DFT results

Q: What does BLYP give for hexagonal RbMo₃S₃ (space group P6₃/m, no. 176)?
A: The computed E_gap (HOMO-LUMO) is 0.000 eV.

Q: What does LDA give for Mo substituting for Li in Li2O (space group Fm-3m) (1 in 32)?
A: The computed E_gap (HOMO-LUMO) is 1.033 eV.

Q: What does PBEsol give for a neutral In vacancy (site 2 of 6) in In6AlPSb6 (space group P1) (28-atom cell)?
A: The computed E_gap (HOMO-LUMO) is 0.000 eV.

Task: estimate the DD-RSH-CAM result for the K_{V} defect (9-fold site) in beta-V₂O₅ (space group P2₁/m, no. 11) (1 out of 8).
Answer: computed E_gap (HOMO-LUMO) 1.511 eV, M_tot per cell 2 μB and maximum local spin moment 0.938 μB

Task: estimate the PBEsol+D3(BJ) result for a neutral H interstitial in In5GaN6 (space group P2) (24-atom cell).
Answer: computed E_gap (HOMO-LUMO) 0.000 eV

Q: What does r²SCAN+rVV10 give for the W_{Mn} defect (next to 4 Co and 4 Mn) in cubic Mn₂CoAl (space group F4̄3m, no. 216) (1 out of 16)?
A: The computed E_gap (HOMO-LUMO) is 0.000 eV.

Q: What does HSE06 give for the Na_{Mo} defect in layered hexagonal MgMoN₂ (1 out of 8) (remark: doubtful: the moment doesn't fit the electron count, so bands are partly filled on this k-mesh)?
A: The computed E_gap (HOMO-LUMO) is 0.000 eV, the M_tot per cell is 0.778 μB and the maximum local spin moment is 0.200 μB.

Q: What does r2SCAN give for the Au_{Cd} defect in orthorhombic ordered Cd₀.₂₅Hg₀.₇₅S (space group Pmn2₁, no. 31) (1 out of 4)?
A: The computed E_gap (HOMO-LUMO) is 0.000 eV.

Task: estimate the LDA result for tetragonal ordered Cd₀.₅Hg₀.₅Se (space group I4̄2d, no. 122).
Answer: computed E_gap (HOMO-LUMO) 0.000 eV

Q: What does HSE06 give for the Sb_{In}⁰ defect (site 6 of 6) in monoclinic In₆GaP₆Sb (space group Cm, no. 8) (42-atom host supercell) (remark: doubtful: the run may have ended in a false, metastable or unconverged electronic or spin state)?
A: The computed E_gap (HOMO-LUMO) is 0.040 eV.

Q: What does N12 give for the Al_{Sn} defect in orthorhombic ZnSnAsSb (space group I2₁2₁2₁, no. 24) (1 out of 8)?
A: The computed E_gap (HOMO-LUMO) is 0.000 eV.

Task: estimate the PBEsol0 result for the Cr_{Ca} defect in triclinic CaGe₂O₅ (space group P1̄, no. 2) (1 out of 4).
Answer: computed E_gap (HOMO-LUMO) 3.085 eV, M_tot per cell 4 μB and maximum local spin moment 3.329 μB

Q: What does HSE06 give for Li substituting for Sn in Sn6SiO8 (space group I-4m2) (1 in 12)?
A: The computed E_gap (HOMO-LUMO) is 0.000 eV.

Task: estimate the HSE06 result for the V_{N}⁰ defect (next to 2 Al and 2 B) in tetragonal AlBN₂ (space group P4̄m2, no. 115) (32-atom host supercell).
Answer: computed E_gap (HOMO-LUMO) 0.000 eV

Task: estimate the HSEsol result for monoclinic VP₂O₇ (space group P2₁, no. 4).
Answer: computed E_gap (HOMO-LUMO) 2.667 eV and maximum local spin moment 0.847 μB

Task: estimate the rev-vdW-DF2 result for the Ti_{Ta} defect (next to 4 As and 2 P) in triclinic Ta₃Nb₃AsP₅ (space group P1, no. 1) (1 out of 12).
Answer: computed E_gap (HOMO-LUMO) 0.000 eV